Calculated properties

Q: What does rev-vdW-DF2 give for Cp adsorbed on Al/Cu-terminated η2-CuAl(001) (axes b < c < a)?
A: The minimum bond length from adsorbed-species carbon to surface aluminum is 2.15 Å and the longest intra-adsorbate C-C bond length is 1.46 Å.

Task: estimate the rev-vdW-DF2 result for CH2NCH on the Al-terminated (10-11) surface of Ni2Al3.
Answer: minimum bond length from adsorbed-species carbon to surface aluminum 2.01 Å, minimum bond length from adsorbed-species nitrogen to surface aluminum 1.97 Å, longest C–H bond in the adsorbed species 1.11 Å and longest C–N bond in the adsorbed species 1.44 Å

Task: estimate the rev-vdW-DF2 result for RuCp2 adsorbed on Al-terminated RuAl(100) precovered with 16.1 H per nm² (A = 1.61 nm²).
Answer: minimum bond length from adsorbed-species carbon to surface aluminum 2.34 Å, longest Ru–C bond in the adsorbed species 2.20 Å and longest intra-adsorbate C-C bond length 1.46 Å

Task: estimate the rev-vdW-DF2 result for cyclo[C(CH3)CHCCHCH] adsorbed on Al-terminated D023-ZrAl3(110).
Answer: minimum bond length from adsorbed-species carbon to surface aluminum 1.98 Å and longest intra-adsorbate C-C bond length 1.50 Å